When V₂O₅ (space group #12) is calculated with r2SCAN, the r2SCAN E_g w/o SOC is 2.04 eV. Experiment gives V2O5 (Pmmn) a band gap of 2.34 eV. We ran r2SCAN+U on CoV₂O₆ (space group #14) and found that its V_zz(Co) is -9.83 ×10²¹ V/m², its asymmetry parameter of the electric field gradient at Co is 0.38, its unsigned quadrupole coupling constant (QCC) of Co is 99.8 MHz, its highest Co NQR frequency is 21.1 MHz, its V_zz(V) is 3.97 ×10²¹ V/m² and its asymmetry parameter of the electric field gradient at V is 0.58. We ran r2SCAN+U+rVV10 on (NH₄)₂CrF₅·6H₂O (space group #165) and found that its unsigned quadrupole coupling constant (QCC) of Cr is 2.09 MHz, its highest Cr NQR frequency is 1.05 MHz, its V_zz(O) is -11.6 ×10²¹ V/m², its asymmetry parameter of the electric field gradient at O is 0.55, its unsigned quadrupole coupling constant (QCC) of O is 7.19 MHz and its highest O NQR frequency is 2.05 MHz. When ZrTiAuN (space group #63) is calculated with r2SCAN, the R(450 nm) is 51 %, the R(550 nm) is 49 %, the R(633 nm) is 54 % and the R(650 nm) is 55 %. We ran r2SCAN on Cr₅SiB₂ (space group #140) and found that its B_0 is 165 GPa. When CeUVO6 (space group P-31c) is calculated with HSE06, the calculated direct band gap is 2.02 eV. When Hf3Se4 (space group C2/m) is calculated with r2SCAN, the ε_1 at 633 nm is 1.3 and the absorptive part ε_2 of the complex permittivity for 633 nm light is 4.5. We ran r2SCAN+rVV10 on FrLiCdTe₂ (space group #119) and found that its occupation n_4d per Cd atom is 10, its mean energy of the filled cadmium 4d states measured from the valence band edge is -8.15 eV, its occupation n_5s per Te atom is 1.8, its mean energy of the filled tellurium 5s states measured from the valence band edge is -10.15 eV, its occupation n_5p per Te atom is 5.2 and its mean energy of the filled tellurium 5p states measured from the valence band edge is -1.37 eV.